First-principles data

compound & space group & system & method & remark & result & lab value \\
\hline
CdTe$_{2}$Zn & I$\bar{4}$2d, #122 & (110) surface, thickness t = 11.1 Å & DFT-PBEsol & - & E$_{vac}$ − E$_{CBM}$ 3.71 eV & - \\
wurtzite TeZn & - & V$_{\mathrm{Te}}^{×}$, in-plane strain: +1% biaxial, plane: (0001), cell size: 36 atoms, μ_Zn at the Zn-rich limit & SevenNet-0 (machine-learned potential) & - & formation enthalpy 1.66 eV & - \\
AlNbO$_{4}$ & Pbcn, #60 & - & DFT-PBEsol & - & conduction-band effective mass 0.97 mₑ & - \\
Mo$_{2}$PdPt$_{3}$ & Pmm2, #25 & (110) surface, thickness t = 6.7 Å & EAM (force field) & - & specific surface energy 1.93 J/m2 & - \\
CaN2 & I4/mmm & (100) surface, 7.1 Å film & r2SCAN+D4 & doubtful: it includes the strain energy of another functional's geometry & specific surface energy 0.80 J/m2 & - \\
C$_{3}$Si$_{2}$Ta & P3m1, #156 & (11$\bar{2}$0) surface, thickness t = 6.3 Å & DFT-PBEsol & - & calculated min. direct gap 0.223 eV & - \\
Fe$_{8}$GeSi$_{6}$Sn & R3, #146 & - & DFT-PBE & - & volume per atom 12.1 Å³/atom & - \\
MgAg2 & Immm & (001) surface, 4.4 Å film & PET-OMAD-S (machine-learned potential) & - & specific surface energy 1.27 J/m2 & - \\
SiTi & Cmmm, #65 & V$_{\mathrm{Ti}}^{×}$, calculated in a cell of 32 atoms & DFT-PBEsol & - & average outward displacement of the defect's nearest neighbors -0.060 Å; maximum host-atom displacement 0.143 Å & - \\
CdMn3Te4 & P-3m1 & (10-10) surface, 11.0 Å film & DFT-PBE & not the ground state & work function φ 4.71 eV & - \\
AlFe$_{2}$O$_{4}$ spinel & - & - & DFT-PBE & - & DOS near E$_{F}$ (about ±0.4 eV) 0.375 states/eV per atom; electron spin polarization in an energy window around E$_{F}$ -90.07 %; maximum spin magnetic moment on a single atom 3.973 μ_B & - \\
Cd$_{5}$HgSe$_{3}$Te$_{3}$ & Cm, #8 & (010) surface, thickness t = 13.4 Å & DFT-PBEsol & - & mean nearest-neighbour distance 2.647 Å; distance between the top and bottom atomic planes of the slab 11.91 Å; shortest interatomic distance 2.577 Å & - \\
Pb4Hf2ZrNbO12 & I4/mmm & - & MACE-MPA-0 (machine-learned potential) & doubtful: the cell and its end members may not have kept one structure & ΔH$_{mix}$ relative to Pb$_{2}$HfNbO$_{6}$ (P4/mmm) and Pb$_{2}$HfZrO$_{6}$ (P4/mmm) -18.60 meV atom⁻¹ & - \\
beta-brass (CuZn) & Pm-3m & (110) surface, 6.2 Å film & DFT-PBEsol & - & specific surface energy 1.41 J/m2 & - \\
TiCrO4 & Pmn21 & (100) surface, 8.7 Å film & DFT-PBEsol & doubtful: the gap is so narrow that the bands may be crossed or inverted & calculated band gap 0.03 eV & - \\
orthorhombic CaCl2 & Pnnm & (001) surface, 10.3 Å film & DFT-r2SCAN & - & valence band maximum below the vacuum level 7.08 eV & - \\
InGaO3 & R-3 & (0001) surface, 19.1 Å film & DFT-PBE & - & specific surface energy 1.01 J/m2 & - \\
γ-InSe & R3m & sheet, 2 layers & r2SCAN+rVV10 & - & valence band maximum below the vacuum level 5.92 eV & - \\
t-O$_{2}$Zr & - & (100) surface, thickness t = 9.0 Å & DFT-PBE & - & E$_{vac}$ − E$_{CBM}$ 2.06 eV & O2Zr (phase not stated): electron affinity 2.5 eV \\
GePbS$_{3}$ & - & V$_{\mathrm{Pb}}^{×}$ in a sheet, calculated in a cell of 20 atoms & DFT-PBEsol & doubtful & E$_{vac}$ − E$_{CBM}$ 5.35 eV & - \\
MnP-type PtSi & - & Sb$_{\mathrm{Si}}$, 12.5% Sb-doped & DFT (LDA) & - & DOS near E$_{F}$ (about ±0.4 eV) 0.287 states/eV per atom & - \\
In$_{3}$N$_{6}$Sc$_{2}$Y & C2/m, #12 & - & SevenNet-l3i5+D3(BJ) (machine-learned potential) & - & G$_{Hill}$ 89.03 GPa; VRH Young's modulus 229.4 GPa; ν (Hill average) 0.288; longitudinal acoustic velocity (polycrystalline average) 6.691 km/s; aggregate shear-wave velocity V$_{S}$ 3.650 km/s; θ$_{D}$^el 521.2 K & - \\
NbO$_{5}$V & Cm, #8 & (010) surface, thickness t = 9.3 Å & DFT-PBEsol & - & E$_{vac}$ − E$_{CBM}$ 5.04 eV & - \\
NaCdSb & Pnma & (010) surface, 4.7 Å film & DFT (LDA) & - & calculated band gap 0.58 eV & - \\
Mo$_{6}$Ti & C2/m, #12 & - & PET-OMat-S (machine-learned potential) & without LO-TO splitting & highest phonon wavenumber at q = 0 (without LO–TO splitting) 259 cm⁻¹ & - \\
WMo2TiSe8 & P-6m2 & neutral Ti-on-Mo antisite, 36-atom cell, from the pure elements & MACE-MPA-0 (machine-learned potential) & doubtful: it includes the strain energy of another functional's geometry & formation enthalpy -0.90 eV & - \\
ZrVP & Pnma & (001) surface, 11.7 Å film & DFT-r2SCAN & doubtful: it includes the strain energy of another functional's geometry & specific surface energy 2.38 J/m2 & - \\
LaYAl2O6 & Imm2 & neutral Y-on-La antisite, 60-atom cell & DFT-r2SCAN & - & calculated largest eigenvalue gap in the neighborhood of the Fermi level 4.719 eV; calculated occupied-unoccupied gap 4.719 eV & - \\
SnSiO4 & P-421m & (100) surface, 4.5 Å film & DFT-r2SCAN & - & specific surface energy 0.57 J/m2 & - \\
HfN$_{5}$Ti$_{4}$ & Immm, #71 & - & SevenNet-0 (machine-learned potential) & - & formation energy per atom -1.79 eV per atom & - \\
BrClTi & P4/nmm, #129 & (100) surface, thickness t = 11.0 Å & WC & - & maximum spin magnetic moment on a single atom 2.231 μ_B & - \\
MoN & Amm2, #38 & W$_{\mathrm{Mo}}$, biaxial ε$_{∥}$ = -3% on (10$\bar{1}$0), doping level 1/16 & PET-OMat-S (machine-learned potential) & - & substitution energy E$_{sub}$ 0.41 eV & - \\